DFT results

| formula | space group | theory | density of states within about 0.4 eV of the Fermi level [states/eV per atom] |
|---|---|---|---|
| SnGePb₃Si₃ | Cm, No. 8 | SCAN | 0.136 |